{"formula": "amorphous In2O3 (a-In2O3)", "case": "O atom (bonded to 4 In; 3.78 Å from the defect) at two interstitial H from a split H2 (charge 0; as one H on metal and a hydroxyl; the metals nearest to either H are In at 1.7 Å, In at 2.7 Å, In at 2.8 Å, In at 2.9 Å and In at 3.2 Å)", "xc": "LAK on r2SCAN geometries", "remark": "such values missed their lab check; a learned potential made the glass; includes a lasting rearrangement of the glass", "C_Q(¹⁷O) [MHz]": 1.13}
{"formula": "amorphous InGaZnO4 (cooled at 3 K/ps)", "case": "O atom (neighbours Ga at 1.78 Å (which has 4 O), Zn at 1.98 Å (4 O), In at 2.08 Å (6 O); 3.25 Å from the defect) at an O vacancy with one H 3.4 Å away (charge -1; as H on metal; the missing O was bonded to 2 Ga and 2 Zn; the metals nearest to the vacant site are Zn at 1.3 Å, Zn at 1.6 Å, Ga at 2.3 Å, In at 2.8 Å and Ga at 3.2 Å)", "xc": "HSE06 on r2SCAN geometries", "remark": "such values missed their lab check; a learned potential made the glass; it may ionize in a larger cell; metals trap two of the electrons, and in HSE06 such forms are almost never as stable as charge +1", "C_Q(¹⁷O) [MHz]": 5.01, "asymmetry parameter η of the electric field gradient tensor": 0.49}
{"formula": "amorphous Ga2O3 (a-Ga2O3)", "case": "O atom (bonded to 3 Ga at 1.87 to 1.95 Å), non-defective cell, melt-quench realization 7", "xc": "r²SCAN", "remark": "such values missed their lab check; a learned potential made the glass", "C_Q(¹⁷O) [MHz]": 5.43, "asymmetry parameter η of the electric field gradient tensor": 0.44}
{"formula": "non-crystalline In–Ga–Zn oxide with [In]:[Ga]:[Zn] = 3:1:1", "case": "O atom (bonded to 3 In; to 3 In and 1 Ga without the defect; 1.93 Å from the defect) at an O vacancy (charge +2; the missing O was bonded to 2 In and 1 Ga; nearest metals Ga at 2.1 Å, In at 2.2 Å, In at 2.3 Å, In at 3.1 Å and Zn at 3.4 Å)", "xc": "HSE06 on r2SCAN geometries", "remark": "such values missed their lab check; a learned potential made the glass", "C_Q(¹⁷O) [MHz]": 5.30}
{"formula": "non-crystalline In–Ga–Zn oxide with [In]:[Ga]:[Zn] = 1:4:1", "case": "O atom (bonded to 1 In and 2 Ga; 3.86 Å from the defect) at interstitial H (charge +1; as a hydroxyl; nearest metals Ga at 2.4 Å, Ga at 2.4 Å, Ga at 2.7 Å, In at 3.1 Å and Ga at 3.1 Å)", "xc": "HSE06 on r2SCAN geometries", "remark": "such values missed their lab check; a learned potential made the glass", "C_Q(¹⁷O) [MHz]": 5.12}
{"formula": "amorphous Ga-Zn-O with Ga:Zn = 1:1", "case": "O atom (bonded to 1 Ga and 2 Zn; 3.89 Å from the defect) at an O vacancy holding two H (charge +2; as one H on metal and a hydroxyl; the missing O was bonded to 2 Ga and 1 Zn; nearest metals Ga at 1.9 Å, Ga at 1.9 Å, Ga at 3.5 Å, Zn at 3.8 Å and Ga at 3.8 Å)", "xc": "HSE06 on r2SCAN geometries", "remark": "such values missed their lab check; a learned potential made the glass; includes a lasting rearrangement of the glass", "C_Q(¹⁷O) [MHz]": 5.86}
{"formula": "amorphous In-Ga-O with In:Ga = 1:5", "case": "O atom (bonded to 3 Ga at 1.88 to 1.91 Å) (the higher in coupling of 2 such), non-defective cell, melt-quench realization 5", "xc": "r²SCAN", "remark": "such values missed their lab check; a learned potential made the glass", "C_Q(¹⁷O) [MHz]": 6.54, "asymmetry parameter η of the electric field gradient tensor": 0.21}
{"formula": "non-crystalline In–Ga–Zn oxide with [In]:[Ga]:[Zn] = 1:1:2", "case": "O atom (bonded to 1 In, 1 Ga and 2 Zn; 2.39 Å from the defect) at an O vacancy with one H 3.1 Å away (charge -1; as H on metal; the missing O was bonded to 1 In, 1 Ga and 2 Zn; the metals nearest to the vacant site are In at 1.7 Å, In at 2.1 Å, Zn at 2.2 Å, Ga at 2.7 Å and Zn at 3.2 Å)", "xc": "r²SCAN", "remark": "such values missed their lab check; a learned potential made the glass; metals trap two of the electrons, and in HSE06 such forms are almost never as stable as charge +1; includes a lasting rearrangement of the glass", "C_Q(¹⁷O) [MHz]": 3.22, "asymmetry parameter η of the electric field gradient tensor": 0.35}
{"formula": "amorphous In-Ga-O with In:Ga = 1:2", "case": "O atom (bonded to 3 Ga; 3.39 Å from the defect) at interstitial H (charge +1; as a hydroxyl; nearest metals Ga at 2.4 Å, Ga at 2.5 Å, In at 3.0 Å, Ga at 3.2 Å and Ga at 3.3 Å)", "xc": "HSE06 on r2SCAN geometries", "remark": "such values missed their lab check; a learned potential made the glass; includes a lasting rearrangement of the glass", "C_Q(¹⁷O) [MHz]": 4.88}
{"formula": "non-crystalline In–Ga–Zn oxide with [In]:[Ga]:[Zn] = 1:2:1", "case": "O atom (bonded to 2 In, 1 Ga and 1 Zn; to 2 In and 2 Ga without the defect; 3.62 Å from the defect) at an O vacancy (charge 0; the missing O was bonded to 1 In, 1 Ga and 1 Zn; nearest metals Ga at 1.7 Å, Zn at 1.7 Å, In at 2.9 Å, Ga at 3.1 Å and Ga at 3.2 Å)", "xc": "HSE06 on r2SCAN geometries", "remark": "such values missed their lab check; a learned potential made the glass; includes a lasting rearrangement of the glass", "C_Q(¹⁷O) [MHz]": -2.60}
{"formula": "amorphous In-Zn-O with In:Zn = 2:1", "case": "O atom (bonded to 1 In and 2 Zn at 1.92 to 2.17 Å), non-defective cell, melt-quench realization 3", "xc": "r²SCAN", "remark": "such values missed their lab check; a learned potential made the glass", "C_Q(¹⁷O) [MHz]": -1.99, "asymmetry parameter η of the electric field gradient tensor": 0.69}
{"formula": "amorphous Ga-Zn-O with Ga:Zn = 1:5", "case": "O atom (neighbours Ga at 1.94 Å (which has 3 O), Zn at 1.99 Å (4 O), Zn at 2.04 Å (4 O), Zn at 2.05 Å (4 O); 3.47 Å from the defect) at an O vacancy holding one H (charge -1; as H on metal; the missing O was bonded to 1 Ga and 3 Zn; nearest metals Ga at 1.6 Å, Zn at 1.7 Å, Zn at 2.1 Å, Zn at 2.2 Å and Zn at 3.0 Å)", "xc": "LAK on r2SCAN geometries", "remark": "such values missed their lab check; a learned potential made the glass; it may ionize in a larger cell; metals trap two of the electrons, and in HSE06 such forms are almost never as stable as charge +1", "C_Q(¹⁷O) [MHz]": 1.70, "asymmetry parameter η of the electric field gradient tensor": 0.19}
{"formula": "amorphous Ga-Zn oxide (Ga:Zn = 2:1)", "case": "O atom (bonded to 1 Ga and 2 Zn; 3.21 Å from the defect) at an O vacancy with one H 3.5 Å away (charge -1; as H on metal; the missing O was bonded to 2 Ga and 1 Zn; the metals nearest to the vacant site are Ga at 1.3 Å, Ga at 1.8 Å, Zn at 2.1 Å, Ga at 3.2 Å and Ga at 3.5 Å)", "xc": "r²SCAN", "remark": "such values missed their lab check; a learned potential made the glass; metals trap two of the electrons", "C_Q(¹⁷O) [MHz]": 5.02, "asymmetry parameter η of the electric field gradient tensor": 0.30}
{"formula": "amorphous Ga-Zn-O with Ga:Zn = 5:1", "case": "O atom (bonded to 2 Ga and 1 Zn at 1.87 to 1.92 Å), non-defective cell, melt-quench realization 4", "xc": "r²SCAN", "remark": "such values missed their lab check; a learned potential made the glass", "C_Q(¹⁷O) [MHz]": 5.33, "asymmetry parameter η of the electric field gradient tensor": 0.28}
{"formula": "amorphous In-Zn oxide (In:Zn = 1:1)", "case": "O atom (bonded to 2 In and 2 Zn; 3.91 Å from the defect) at an O vacancy holding one H (charge +1; as H on metal; the missing O was bonded to 1 In and 2 Zn; nearest metals Zn at 1.7 Å, Zn at 1.9 Å, In at 2.2 Å, Zn at 3.3 Å and Zn at 3.5 Å)", "xc": "r²SCAN", "remark": "such values missed their lab check; a learned potential made the glass", "C_Q(¹⁷O) [MHz]": -2.63, "asymmetry parameter η of the electric field gradient tensor": 0.69}
{"formula": "amorphous Ga-Zn-O with Ga:Zn = 1:2", "case": "O atom (bonded to 1 Ga and 3 Zn; 3.86 Å from the defect) at an O vacancy (charge 0; the missing O was bonded to 1 Ga and 3 Zn; nearest metals Zn at 1.4 Å, Zn at 1.8 Å, Zn at 1.8 Å, Ga at 3.2 Å and Zn at 3.2 Å)", "xc": "r²SCAN", "remark": "such values missed their lab check; a learned potential made the glass; includes a lasting rearrangement of the glass", "C_Q(¹⁷O) [MHz]": 1.29, "asymmetry parameter η of the electric field gradient tensor": 0.22}
{"formula": "amorphous In-Ga-O with In:Ga = 2:1", "case": "O atom (bonded to 2 In and 2 Ga at 1.92 to 2.52 Å), non-defective cell, melt-quench realization 6", "xc": "HSE06 on r2SCAN geometries", "remark": "such values missed their lab check; a learned potential made the glass", "C_Q(¹⁷O) [MHz]": 3.09}
{"formula": "non-crystalline In–Ga–Zn oxide with [In]:[Ga]:[Zn] = 4:2:3", "case": "O atom (bonded to 3 In; to 3 In and 1 Zn without the defect; 2.91 Å from the defect) at interstitial H (charge -1; as a hydroxyl; nearest metals Zn at 2.4 Å, In at 2.7 Å, In at 2.8 Å, In at 2.8 Å and Ga at 3.4 Å)", "xc": "HSE06 on r2SCAN geometries", "remark": "such values missed their lab check; a learned potential made the glass; it may ionize in a larger cell; metals trap two of the electrons, and in HSE06 such forms are almost never as stable as charge +1; includes a lasting rearrangement of the glass", "C_Q(¹⁷O) [MHz]": 4.22}
{"formula": "non-crystalline In–Ga–Zn oxide with [In]:[Ga]:[Zn] = 5:1:6", "case": "O atom (bonded to 1 In, 1 Ga and 2 Zn; 2.85 Å from the defect) at interstitial H (charge +1; as a hydroxyl; nearest metals Zn at 2.4 Å, Zn at 2.4 Å, In at 2.6 Å, Ga at 2.7 Å and In at 2.9 Å)", "xc": "r²SCAN", "remark": "such values missed their lab check; a learned potential made the glass", "C_Q(¹⁷O) [MHz]": 1.98, "asymmetry parameter η of the electric field gradient tensor": 0.82}
{"formula": "non-crystalline In–Ga–Zn oxide with [In]:[Ga]:[Zn] = 2:1:3", "case": "O atom (bonded to 1 In, 1 Ga and 2 Zn; 2.72 Å from the defect) at an O vacancy (charge 0; the missing O was bonded to 2 In, 1 Ga and 1 Zn; nearest metals In at 2.3 Å, In at 2.4 Å, Zn at 2.5 Å, Ga at 3.0 Å and Zn at 3.2 Å)", "xc": "r²SCAN", "remark": "such values missed their lab check; a learned potential made the glass; the sign means little, as η is near 1", "C_Q(¹⁷O) [MHz]": -2.49, "asymmetry parameter η of the electric field gradient tensor": 0.93}
{"formula": "amorphous In-Zn-O with In:Zn = 1:2", "case": "O atom (bonded to 1 In and 3 Zn; 2.90 Å from the defect) at an O vacancy with one H 2.5 Å away (charge -1; as H on metal; the missing O was bonded to 1 In and 3 Zn; the metals nearest to the vacant site are In at 1.6 Å, Zn at 1.8 Å, Zn at 1.8 Å, Zn at 2.1 Å and In at 3.4 Å)", "xc": "HSE06 on r2SCAN geometries", "remark": "such values missed their lab check; a learned potential made the glass; it may ionize in a larger cell; metals trap two of the electrons, and in HSE06 such forms are almost never as stable as charge +1", "C_Q(¹⁷O) [MHz]": 2.98}
{"formula": "non-crystalline In–Ga–Zn oxide with [In]:[Ga]:[Zn] = 1:3:2", "case": "O atom (bonded to 3 Ga and 1 Zn; 2.92 Å from the defect) at an O vacancy (charge 0; the missing O was bonded to 1 Ga and 3 Zn; nearest metals Zn at 1.2 Å, Ga at 1.4 Å, Zn at 3.0 Å, Zn at 3.2 Å and Ga at 3.2 Å)", "xc": "LAK on r2SCAN geometries", "remark": "such values missed their lab check; a learned potential made the glass; includes a lasting rearrangement of the glass", "C_Q(¹⁷O) [MHz]": 2.70}
{"formula": "non-crystalline In–Ga–Zn oxide with [In]:[Ga]:[Zn] = 1:3:6", "case": "O atom (neighbours Zn at 1.89 Å (which has 4 O), Zn at 2.02 Å (4 O), Ga at 2.02 Å (5 O), Zn at 2.03 Å (4 O); 3.12 Å from the defect) at an O vacancy with one H 3.6 Å away (charge -1; as H on metal; the missing O was bonded to 4 Zn; the metals nearest to the vacant site are Zn at 1.6 Å, In at 1.6 Å, Zn at 1.9 Å, Zn at 3.3 Å and Zn at 3.5 Å)", "xc": "r²SCAN", "remark": "such values missed their lab check; a learned potential made the glass; metals trap two of the electrons, and in HSE06 such forms are almost never as stable as charge +1", "C_Q(¹⁷O) [MHz]": -1.55, "asymmetry parameter η of the electric field gradient tensor": 0.20}
{"formula": "amorphous In-Zn oxide (In:Zn = 1:3)", "case": "O atom (bonded to 3 In; to 3 In and 1 Zn without the defect; 3.95 Å from the defect) at interstitial H (charge -1; as a hydroxyl; nearest metals Zn at 2.3 Å, Zn at 2.4 Å, Zn at 2.4 Å, In at 2.7 Å and Zn at 2.8 Å)", "xc": "r²SCAN", "remark": "such values missed their lab check; a learned potential made the glass; it may ionize in a larger cell; metals trap two of the electrons, and in HSE06 such forms are almost never as stable as charge +1; includes a lasting rearrangement of the glass", "C_Q(¹⁷O) [MHz]": -2.86, "asymmetry parameter η of the electric field gradient tensor": 0.65}
{"formula": "amorphous In-Ga-Zn oxide (In:Ga:Zn = 2:3:1)", "case": "O atom (bonded to 1 In and 2 Ga; to 1 In and 2 Zn without the defect; 2.78 Å from the defect) at interstitial H (charge -1; as H on metal; nearest metals Zn at 1.6 Å, Zn at 1.8 Å, In at 2.6 Å, Ga at 3.1 Å and Ga at 3.4 Å)", "xc": "r²SCAN", "remark": "such values missed their lab check; a learned potential made the glass; usually not the lowest form at this charge; includes a lasting rearrangement of the glass", "C_Q(¹⁷O) [MHz]": 6.02, "asymmetry parameter η of the electric field gradient tensor": 0.83}
{"formula": "non-crystalline In–Ga–Zn oxide with [In]:[Ga]:[Zn] = 2:1:2", "case": "O atom (bonded to 3 In and 1 Ga at 2.04 to 2.29 Å), non-defective cell, melt-quench realization 7", "xc": "r²SCAN", "remark": "such values missed their lab check; a learned potential made the glass", "C_Q(¹⁷O) [MHz]": -2.86, "asymmetry parameter η of the electric field gradient tensor": 0.27}
{"formula": "non-crystalline In–Ga–Zn oxide with [In]:[Ga]:[Zn] = 10:1:1", "case": "O atom (bonded to 4 In; 3.36 Å from the defect) at interstitial H (charge +1; as a hydroxyl; nearest metals In at 2.4 Å, In at 2.6 Å, In at 2.7 Å, In at 2.8 Å and In at 3.1 Å)", "xc": "HSE06 on r2SCAN geometries", "remark": "such values missed their lab check; a learned potential made the glass; the sign means little, as η is near 1", "C_Q(¹⁷O) [MHz]": 2.96}
{"formula": "amorphous In-Zn-O with In:Zn = 5:1", "case": "O atom (bonded to 4 In; 2.84 Å from the defect) at an O vacancy holding two H (charge +2; as one H on metal and a hydroxyl; the missing O was bonded to 2 In and 1 Zn; nearest metals Zn at 1.8 Å, In at 2.2 Å, In at 2.5 Å, In at 3.4 Å and In at 3.4 Å)", "xc": "LAK on r2SCAN geometries", "remark": "such values missed their lab check; a learned potential made the glass", "C_Q(¹⁷O) [MHz]": 2.24}
{"formula": "amorphous In-Ga-O with In:Ga = 3:1", "case": "O atom (bonded to 3 In and 1 Ga; 2.67 Å from the defect) at an O vacancy holding one H (charge +1; as H on metal; the missing O was bonded to 3 In and 1 Ga; nearest metals In at 2.1 Å, In at 2.1 Å, Ga at 2.4 Å, In at 2.6 Å and In at 3.6 Å)", "xc": "HSE06 on r2SCAN geometries", "remark": "such values missed their lab check; a learned potential made the glass", "C_Q(¹⁷O) [MHz]": 4.75}